Computed values

| Crystal | Symmetry | Case | Theory | Result |
|---|---|---|---|---|
| Zn3AuPdNi | #139 | +1.5% biaxial strain in the (110) plane, other dimensions held | HSEsol | density of states within about 0.4 eV of the Fermi level 0.246 states/eV per atom |
| Mo3Ti2Ta | #139 | - | optB88-vdW | density of states within about 0.4 eV of the Fermi level 1.315 states/eV per atom |
| In4AuCo7 | #187 | - | PBEsol+SOC | density of states within about 0.4 eV of the Fermi level 1.441 states/eV per atom; largest spin moment on one atom 1.642 μB; largest orbital moment on one atom, in size 0.145 μB |
| Al2B4SbAs5 | #8 | - | LDA | density of states within about 0.4 eV of the Fermi level 0.137 states/eV per atom |
| Mn7In2O6 | C2/m | - | optPBE-vdW | density of states within about 0.4 eV of the Fermi level 0.570 states/eV per atom; spin polarisation near the Fermi level 11.41 %; largest spin moment on one atom 3.945 μB |
| Mn4NbTi | #164 | - | AM05 | density of states within about 0.4 eV of the Fermi level 1.401 states/eV per atom |
| NbSe2 (niobium(IV) selenide) | #194 | -1.5% uniaxial strain along [1-100] | vdW-DF-cx | density of states within about 0.4 eV of the Fermi level 0.620 states/eV per atom |
| Ni9Pd2Co | #139 | I4/mmm order with 67% unlike pairs | r2SCAN | density of states within about 0.4 eV of the Fermi level 0.999 states/eV per atom; spin polarisation near the Fermi level -71.30 %; largest spin moment on one atom 1.967 μB; energy relative to the P4/mmm order 8.917 meV/atom |